Task: estimate the r2SCAN+rVV10 result for a freestanding (010)-oriented monoclinic Hf0.5Zr0.5O2 (P21/c) thin film with a thickness of 6 cation layers (Hf and Zr on alternating planes, each surface covered with 1 HCl per 27 Å² cell) (remark: not checked against measurements; sensitive to the arrangement of H).
Answer: ⟨dM–Cl⟩ for μ_2-Cl at the higher-E_vac surface 2.59 angstrom, Bader charge averaged over Cl atoms bound to 2 cations on the face of higher vacuum level -0.66 e, ⟨dM–O⟩ for μ_2-O at the higher-E_vac surface 2.01 angstrom, Bader charge averaged over O atoms bound to 2 cations on the face of higher vacuum level -1.23 e, ⟨dM–O⟩ for μ_3-O at the higher-E_vac surface 2.12 angstrom and Bader charge averaged over O atoms bound to 3 cations on the face of higher vacuum level -1.31 e